Simulation summary

As measured, SnO2 (tetragonal, P42/mnm) has a formation enthalpy of -577.6 kJ/mol (298.15 K). HSE06 predicts that tin dioxide (C2/m, monoclinic) (remark: doubtful: it includes the strain energy of another functional's geometry) has a formation energy of -1.62 eV per atom.

r2SCAN predicts that AlPdNiIn (F-43m, cubic) has a volume of 14.8 Å³ per atom.

HSE06 predicts that Sr2BiNbO6 (C2/m, monoclinic) has a mean distance from the Sr site to its 5 nearest neighbours of 2.558 Å.

PBEsol predicts that Mg3Cd3Se2Te4 (P3m1, trigonal) ((0001) plane strained biaxially by +1%, remaining dimensions unchanged) (remark: doubtful) has a mean electronic relative permittivity of 6.804 and a long-wavelength refractive index (mean over directions) of 2.608.

PET-OMAD-S (machine-learned potential) gives YScAlN3 (P3m1) (remark: without LO-TO splitting) a highest zone-center phonon frequency of 676 cm⁻¹.

BEEF-vdW gives ZnIn3PTe3Se (P1) a hole mass (harmonic mean over directions) of 0.175 m_e and an energy of mixing from ZnIn3PTe4 and ZnIn3PSe4 in the P1 structure of 4.267 meV/atom.

PBE0 predicts that Sr2ZnO3 (Pnma, orthorhombic) (ε_biax = +2% in the (100) plane) has a calculated smallest direct gap of 4.855 eV.

r2SCAN predicts that CaSnTeO6 (P312, trigonal) has a volume of 13.4 Å³ per atom.

mBEEF gives In2Al2P3Sb (R3m, rhombohedral) a formation energy of -0.40 eV per atom.

PBEsol gives KAlSi (P-6m2, hexagonal) a bulk modulus of 34 GPa.

PBEsol gives Ti2Cu3Ga (P4/mmm, tetragonal) a net magnetic moment of 0.12 μB per atom.

r2SCAN gives Sc7InO12 (Pm, monoclinic) a lattice constant a of 5.607 Å, a lattice constant b of 3.061 Å, a lattice constant c of 12.28 Å, a density of 4.896 g/cm³, a mean distance to the nearest neighbour of 2.100 Å and a β of the conventional cell of 90.13 °.

When Ni3Ga (Pm-3m) is measured, the saturation moment per atom is 0.122 μB (doped with 1 at.% Fe; printed per Fe atom, magnetization). WC predicts that Ni3Ga (Pm-3m) has a net magnetic moment of 0.13 μB per atom.

PBEsol+U gives ScZn3InO6 (R3m, rhombohedral) a calculated band gap of 1.91 eV.

r2SCAN+rVV10 predicts that CsBeAs (P63/mmc) has a calculated band gap of 0.61 eV.

MACE-MPA-0 (machine-learned potential) gives Ag2Ni5 (I4/mmm, tetragonal) a formation energy of 0.13 eV per atom.

HSE06 gives MgZrIn6 (P4/mmm) a density of states within about 0.2 eV of the Fermi level of 0.444 states/eV per atom.

vdW-DF predicts that Li2HgSe (Fm-3m) has a shear modulus (Hill average) of 12.85 GPa, a Young's modulus (Hill average) of 35.23 GPa, an elastic constant C11 of 104.3 GPa, an elastic constant C12 of 16.13 GPa, an elastic constant C44 of 3.70 GPa and a Poisson's ratio (Hill average) of 0.371.

PBEsol+DMFT gives CrMo2Os6Si3 (Immm, orthorhombic) (in the CrMo2Fe6Si3 lattice) a largest lasting moment of a d shell in the paramagnet of 1.300 μB, a largest instantaneous moment of a d shell of 2.222 μB and a mass enhancement of the quasiparticles of 2.013.

r2SCAN gives Cd5SeTe4 (R3m, rhombohedral) (remark: doubtful: two programs disagree under PBEsol) a lattice constant c of 56.03 Å.

PBEsol predicts that CrSbF6 (R-3, rhombohedral) (in the MoSbF6 lattice) (remark: without LO-TO splitting) has a highest zone-center phonon frequency of 558 cm⁻¹.

r2SCAN+rVV10 predicts that Pb5SnS5Te (P3m1, trigonal) has a volume of 28.2 Å³ per atom.

r2SCAN+rVV10 predicts that LaNiZnGe (R3m, rhombohedral) has a formation energy of -0.50 eV per atom.

AM05 gives RbLiTlSb (R3m, rhombohedral) an elastic constant C13 of 8.48 GPa, an elastic constant C33 of 17.34 GPa, an elastic constant C44 of 6.94 GPa, a Poisson's ratio (Hill average) of 0.262, a longitudinal speed of sound in a polycrystal of 2.302 km/s and a transverse speed of sound in a polycrystal of 1.308 km/s.

PET-MAD-S 1.6 (machine-learned potential) predicts that CuGa2AsTe2 (I-4m2) has a lowest optical phonon at the zone centre (negative if imaginary) of 58.47 cm⁻¹, a mean lattice thermal conductivity at 300 K of 12.02 W/(m K), a lattice thermal conductivity across the c axis at 300 K of 13.55 W/(m K), a lattice thermal conductivity along the c axis at 300 K of 8.962 W/(m K) and a mean lattice thermal conductivity at 300 K with a single isotope of each element of 12.36 W/(m K).

PET-MAD-S 1.6 (machine-learned potential) gives KGaPo2 (I4/mcm, tetragonal) (remark: without LO-TO splitting) a highest zone-center phonon frequency of 213 cm⁻¹.

PET-MAD-S 1.6 (machine-learned potential) predicts that CsH2N (Cm, monoclinic) (ε_biax = +1% in the (100) plane) (remark: doubtful: it relaxed to a cell whose proportions differ from the given one's by over 8%) has a lowest optical phonon at the zone centre (negative if imaginary) of 48.48 cm⁻¹.

MACE-MPA-0 (machine-learned potential) gives La2Pd3 (Immm, orthorhombic) a lowest optical phonon at the zone centre (negative if imaginary) of 44.83 cm⁻¹.

PBEsol gives Ir2CoNi (I-4m2, tetragonal) an elastic Debye temperature of 459.1 K.

PBEsol predicts that BeCu2PbSe4 (I-42m, tetragonal) has a formation energy of -0.31 eV per atom.

HSE06 predicts that Sr2HgO2Cl2 (C2/m, monoclinic) (ε_biax = +0.5% in the (001) plane) has a calculated smallest direct gap of 5.339 eV.

PET-OMAD-S (machine-learned potential) predicts that Hf3RuZn2 (P4/mmm, tetragonal) has a volume of 17.2 Å³ per atom.